First-principles data

B in place of Si at the WSi2(110) (tetragonal) / TiN(111) (Ti-terminated) coincidence interface, Γ = 1/0.71 atoms/nm², 4:9 interface supercell, twisted by 0.2°, TiN lattice strained 1.2% and 0.4% / DFT (r2SCAN) (remark: this method missed its lab check; an idealized interface, with no sites tried inside the TiN; the conductor would break within itself first) / solute-induced change in the work of separation per solute atom in the Rice-Wang model, solute on the WSi2 side after fracture (negative = embrittling): 0.78 eV / change in work of separation per unit area, solute on the WSi2 fracture surface: 0.18 J m-2
nitrogen at the coincidence-site-lattice interface between iridium (111) and nitrogen-terminated TiN(111), Γ = 1/1.02 atoms/nm², 16:13 interface supercell, twisted by 13.9°, TiN lattice strained 0.8% and 0.8% / DFT (r2SCAN) (remark: this method missed its lab check; an idealized interface, with no sites tried inside the TiN) / solute-induced change in the work of separation per solute atom in the Rice-Wang model, solute on the TiN side after fracture (negative = embrittling): -0.39 eV / change in work of separation per unit area, solute on the TiN fracture surface: -0.06 J m-2
interstitial C at the coincidence interface of RuAl(110) with Si-terminated 3C-SiC(111), one solute atom per 1.64 nm², matched at 13:20 surface cells, rotated by 16.1°, SiC strained by 0.8% and -1.3% / RPBE (remark: the same calculation in r2SCAN missed its lab check; an idealized interface, with no sites tried inside the SiC) / solute-induced change in the work of separation per solute atom in the Rice-Wang model, solute on the RuAl side after fracture (negative = embrittling): -0.96 eV
Sc at the Σ5 (310)[001] symmetric tilt grain boundary in bcc Mo, one solute atom per 0.78 nm² / RPBE (remark: only its sign in r2SCAN was checked against measurements) / free-surface minus interface segregation energy per solute atom (Rice-Wang, negative = embrittling), with the most stable site on either fracture surface: -1.25 eV
IrAl (CsCl prototype), Σ5 (310)[001] symmetric tilt grain boundary, interstitial O, area per solute atom of 0.85 nm² / RPBE (remark: not checked against measurements) / Rice-Wang embrittlement energy per solute atom, signed negative for embrittlers and positive for cohesion enhancers, solute not redistributed after cleavage: -0.22 eV
RuAl (CsCl prototype), Σ5 (310)[001] symmetric tilt grain boundary, interstitial B, area per solute atom of 0.84 nm² / RPBE (remark: not checked against measurements) / Rice-Wang embrittlement energy per solute atom, signed negative for embrittlers and positive for cohesion enhancers, solute not redistributed after cleavage: 0.09 eV
sulfur at the coincidence-lattice interface of copper (111) with the nitrogen-terminated (111) face of TiN, Γ = 1/0.66 atoms/nm², 4:3 interface supercell, twisted by 30°, TiN lattice strained -2.4% and -2.4% / DFT (PBEsol) (remark: the same calculation in r2SCAN missed its lab check; an idealized interface, with no sites tried inside the TiN) / solute-induced change in the work of separation per solute atom in the Rice-Wang model, solute on the TiN side after fracture (negative = embrittling): -1.05 eV
O at the Σ27 (115)[1-10] symmetric tilt grain boundary in fcc Cu, one solute atom per 1.00 nm² / DFT (r2SCAN) (remark: only its sign was checked against measurements) / Rice-Wang embrittlement energy per solute atom, signed negative for embrittlers and positive for cohesion enhancers, solute not redistributed after cleavage: -1.22 eV / work of separation with solute minus that without, per area (solute not moved to another surface site after cleavage): -0.20 J m-2
N at the Σ7 (321)[-111] symmetric tilt grain boundary in fcc Rh, one solute atom per 0.81 nm² / DFT (PBEsol) (remark: only its sign in r2SCAN was checked against measurements) / free-surface minus interface segregation energy per solute atom (Rice-Wang, negative = embrittling), with the most stable site on either fracture surface: -1.48 eV
C at the coincidence interface of Ir(111) with bcc Ta(110), areal solute density 1/0.77 nm⁻², commensurate 6:5 surface cells, θ = 19.5°, ε(Ta) = 0.8%, -1.3% / DFT (PBEsol) (remark: the same calculation in r2SCAN missed its lab check; an idealized interface, with no sites tried inside the Ta; the conductor would break within itself first) / Rice-Wang embrittlement energy per solute atom, signed negative for embrittlers and positive for cohesion enhancers, solute ending up on the Ta fracture surface: -1.09 eV
Cl incorporated on the Si sublattice where C54-type TiSi2(001) coherently joins O-terminated low-quartz SiO2(0001), one solute atom per 0.59 nm², matched at 1:1 surface cells, rotated by 0.1°, SiO2 strained by -2.9% and -3.4%, with a the shortest axis and c the longest / DFT (r2SCAN) (remark: this method missed its lab check; an idealized interface, with no sites tried inside the SiO2; the fracture surfaces are metastable; the host has moments that may be an artifact; the conductor would break within itself first; the bare oxygen-rich face may have a lower form) / solute-induced change in the work of separation per solute atom in the Rice-Wang model, solute on the TiSi2 side after fracture (negative = embrittling): -1.78 eV / change in work of separation per unit area, solute on the TiSi2 fracture surface: -0.48 J m-2
Si substituting for Al at the Σ3 (112)[1-10] symmetric tilt grain boundary in L12 Al3Sc, one solute atom per 1.64 nm² / DFT (r2SCAN) (remark: not checked against measurements; the host has moments that may be an artifact; the cut leaves faces that lie above the crystal's plain ones) / Rice-Wang embrittlement energy per solute atom, signed negative for embrittlers and positive for cohesion enhancers, solute not redistributed after cleavage: -0.15 eV / work of separation with solute minus that without, per area (solute not moved to another surface site after cleavage): -0.01 J m-2 / surface binding energy of the solute with respect to a substitutional site in bulk Al3Sc, solute left in place on cleavage, negative for binding: -0.81 eV
Sb replacing Si at the coincidence heterointerface of the tetragonal polymorph of WSi2, (110) face, and the Ta-terminated (0001) face of WC-prototype TaN, Γ = 1/0.71 atoms/nm², 4:9 interface supercell, twisted by 0.2°, TaN lattice strained 3.1% and 2.3% / DFT (r2SCAN) (remark: this method missed its lab check; an idealized interface, with no sites tried inside the TaN; the host has moments that may be an artifact; the conductor would break within itself first) / solute-induced change in the work of separation per solute atom in the Rice-Wang model, solute on the WSi2 side after fracture (negative = embrittling): -2.54 eV / change in work of separation per unit area, solute on the WSi2 fracture surface: -0.57 J m-2
interstitial C at the Σ3 (111)[1-10] symmetric tilt grain boundary in fluorite NiSi2, area per solute atom of 0.88 nm² / DFT (r2SCAN) (remark: not checked against measurements) / free-surface minus interface segregation energy per solute atom (Rice-Wang, negative = embrittling), with the most stable site on either fracture surface: -0.22 eV / W_sep(segregated) − W_sep(clean), solute at the lowest-energy site on either fracture surface: -0.04 J m-2 / surface segregation energy from an interstitial site in bulk NiSi2, solute at its most stable site on either fracture surface (negative if bound): -1.34 eV
interstitial H at the metastable form of the coincidence interface of C54 TiSi2(001) with N-terminated TiN(111), one solute atom per 1.38 nm², matched at 7:19 surface cells, rotated by 4.2°, TiN strained by -3.1% and -3.6%, with a the shortest axis and c the longest / DFT (r2SCAN) (remark: this method missed its lab check; an idealized interface, with no sites tried inside the TiN; the clean interface may be only metastable; the fracture surfaces are metastable; the host has moments that may be an artifact; the conductor would break within itself first) / solute-induced change in the work of separation per solute atom in the Rice-Wang model, solute on the TiSi2 side after fracture (negative = embrittling): -0.96 eV / change in work of separation per unit area, solute on the TiSi2 fracture surface: -0.11 J m-2
C interstitial at the (211) twin boundary of C11b-type WSi2, area per solute atom of 0.85 nm² / DFT (PBEsol) (remark: not checked against measurements) / free-surface minus interface segregation energy per solute atom (Rice-Wang, negative = embrittling), with the most stable site on either fracture surface: -1.18 eV
Al-site Cl at the commensurate RuAl(110)/TiN(111) heterointerface, N-terminated on the TiN side, Γ = 1/1.64 atoms/nm², 13:21 interface supercell, twisted by 11.3°, TiN lattice strained 1.7% and -1.2% / DFT (r2SCAN) (remark: this method missed its lab check; an idealized interface, with no sites tried inside the TiN; the host has moments that may be an artifact; may not be fully relaxed) / solute-induced change in the work of separation per solute atom in the Rice-Wang model, solute on the TiN side after fracture (negative = embrittling): -1.82 eV / change in work of separation per unit area, solute on the TiN fracture surface: -0.18 J m-2
Sb_Si substitutional defect at the (111) twin boundary in MnP-type NiSi, area per solute atom of 1.14 nm² / DFT (r2SCAN) (remark: not checked against measurements; the cut leaves faces that lie above the crystal's plain ones) / free-surface minus interface segregation energy per solute atom (Rice-Wang, negative = embrittling), with the most stable site on either fracture surface: -1.87 eV / W_sep(segregated) − W_sep(clean), solute at the lowest-energy site on either fracture surface: -0.26 J m-2 / free surface segregation energy E_seg (bulk NiSi substitutional reference, solute in its lowest-energy site on either fracture surface, exothermic negative): -2.39 eV
Nb segregant at the coincidence interface between Cu(111) and β-Si3N4(0001), Γ = 1/0.50 atoms/nm², 9:1 interface supercell, twisted by 0°, Si3N4 lattice strained -0.3% and -0.3% / DFT (r2SCAN) (remark: this method missed its lab check; an idealized interface, with no sites tried inside the Si3N4; the conductor would break within itself first; the fracture surfaces are metastable; includes a transfer of charge that parted faces wouldn't have) / solute-induced change in the work of separation per solute atom in the Rice-Wang model, solute on the Si3N4 side after fracture (negative = embrittling): -0.92 eV / change in work of separation per unit area, solute on the Si3N4 fracture surface: -0.30 J m-2
W at the coincidence interface of Mo(110) with Ta-terminated WC-type TaN(0001), one solute atom per 1.05 nm², matched at 15:14 surface cells, rotated by 0.4°, TaN strained by 1.4% and -0.7% / DFT (PBEsol) (remark: the same calculation in r2SCAN missed its lab check; an idealized interface, with no sites tried inside the TaN) / solute-induced change in the work of separation per solute atom in the Rice-Wang model, solute on the TaN side after fracture (negative = embrittling): 2.02 eV
Cl substituting for Si at the (113) twin boundary in C54 TiSi2, one solute atom per 0.72 nm², with a the shortest axis and c the longest / RPBE (remark: not checked against measurements; the fracture surfaces are metastable) / Rice-Wang embrittlement energy per solute atom, signed negative for embrittlers and positive for cohesion enhancers, solute not redistributed after cleavage: -2.75 eV
tungsten segregated at the Ru(0001)∥TiN(001) coincidence interface, Γ = 1/1.01 atoms/nm², 16:11 interface supercell, twisted by 4.3°, TiN lattice strained 3.1% and -0.2% / DFT (PBEsol) (remark: the same calculation in r2SCAN missed its lab check; an idealized interface, with no sites tried inside the TiN) / Rice-Wang embrittlement energy per solute atom, signed negative for embrittlers and positive for cohesion enhancers, solute ending up on the Ru fracture surface: -0.04 eV
Zr substituting for Al at the Σ3 (112)[1-10] symmetric tilt grain boundary in CsCl-type NiAl, one solute atom per 0.80 nm² / DFT (r2SCAN) (remark: not checked against measurements) / free-surface minus interface segregation energy per solute atom (Rice-Wang, negative = embrittling), with the most stable site on either fracture surface: -0.67 eV / W_sep(segregated) − W_sep(clean), solute at the lowest-energy site on either fracture surface: -0.13 J m-2 / free surface segregation energy E_seg (bulk NiAl substitutional reference, solute in its lowest-energy site on either fracture surface, exothermic negative): -0.85 eV
Cu in hcp Ru at the symmetric tilt grain boundary with boundary plane (11-22) and rotation axis [1-100], area per solute atom of 0.95 nm² / DFT (PBEsol) (remark: only its sign in r2SCAN was checked against measurements) / free-surface minus interface segregation energy per solute atom (Rice-Wang, negative = embrittling), with the most stable site on either fracture surface: -1.01 eV
Cu segregant at the coincidence interface between Ir(111) and β-Si3N4(0001), Γ = 1/1.60 atoms/nm², 25:3 interface supercell, twisted by 30°, Si3N4 lattice strained 3.2% and 3.2% / RPBE (remark: the same calculation in r2SCAN missed its lab check; an idealized interface, with no sites tried inside the Si3N4; includes a transfer of charge that parted faces wouldn't have) / solute-induced change in the work of separation per solute atom in the Rice-Wang model, solute on the Si3N4 side after fracture (negative = embrittling): 1.20 eV
interstitial F at a Σ11 (113)[1-10] symmetric tilt grain boundary in C1-structured CoSi2, area per solute atom of 0.94 nm² / DFT (r2SCAN) (remark: not checked against measurements; the host has moments that may be an artifact; the fracture surfaces are metastable) / Rice-Wang embrittlement energy per solute atom, signed negative for embrittlers and positive for cohesion enhancers, solute not redistributed after cleavage: -1.99 eV / work of separation with solute minus that without, per area (solute not moved to another surface site after cleavage): -0.34 J m-2 / E_seg^FS of an interstitial solute from bulk CoSi2, solute kept at its as-cleaved position (negative = bound): -4.77 eV
Si at the coincidence interface of Rh(111) with Si-terminated 3C-SiC(111), Γ = 1/0.75 atoms/nm², 4:3 interface supercell, twisted by 30°, SiC lattice strained 0.7% and 0.7% / DFT (PBEsol) (remark: the same calculation in r2SCAN missed its lab check; an idealized interface, with no sites tried inside the SiC; the conductor would break within itself first) / Rice-Wang embrittlement energy per solute atom, signed negative for embrittlers and positive for cohesion enhancers, solute ending up on the Rh fracture surface: -0.66 eV
thorium at the coincidence-lattice interface of iridium (111) with the nitrogen-terminated (0001) face of WC-type TaN, Γ = 1/1.02 atoms/nm², 16:13 interface supercell, twisted by 13.9°, TaN lattice strained 2.7% and 2.7% / DFT (PBEsol) (remark: the same calculation in r2SCAN missed its lab check; an idealized interface, with no sites tried inside the TaN; the fracture surfaces are metastable) / Rice-Wang embrittlement energy per solute atom, signed negative for embrittlers and positive for cohesion enhancers, solute ending up on the Ir fracture surface: -0.38 eV
RhAl (CsCl prototype), Σ3 (112)[1-10] symmetric tilt grain boundary, Ta on Rh site, area per solute atom of 0.87 nm² / RPBE (remark: not checked against measurements) / free-surface minus interface segregation energy per solute atom (Rice-Wang, negative = embrittling), with the most stable site on either fracture surface: 0.23 eV
B substituting for Si at the coincidence interface of tetragonal MoSi2(110) with Ti-terminated TiN(111), one solute atom per 0.71 nm², matched at 4:9 surface cells, rotated by 0.1°, TiN strained by 0.9% and 0.6% / RPBE (remark: the same calculation in r2SCAN missed its lab check; an idealized interface, with no sites tried inside the TiN; the conductor would break within itself first) / solute-induced change in the work of separation per solute atom in the Rice-Wang model, solute on the MoSi2 side after fracture (negative = embrittling): 0.60 eV
hydrogen segregated at the Mo(110)∥TiN(001) coincidence interface, Γ = 1/0.84 atoms/nm², 12:10 interface supercell, twisted by 26.2°, TiN lattice strained -1.9% and -4.1% / RPBE (remark: the same calculation in r2SCAN missed its lab check; an idealized interface, with no sites tried inside the TiN; the fracture surfaces are metastable) / solute-induced change in the work of separation per solute atom in the Rice-Wang model, solute on the TiN side after fracture (negative = embrittling): 0.54 eV
S substituting for Mo at the coincidence interface of tetragonal MoSi2(110) with Si-terminated 3C-SiC(111), Γ = 1/0.71 atoms/nm², 4:9 interface supercell, twisted by 0.1°, SiC lattice strained -2% and -2.3% / DFT (PBEsol) (remark: the same calculation in r2SCAN missed its lab check; an idealized interface, with no sites tried inside the SiC; includes a transfer of charge that parted faces wouldn't have) / solute-induced change in the work of separation per solute atom in the Rice-Wang model, solute on the SiC side after fracture (negative = embrittling): -3.10 eV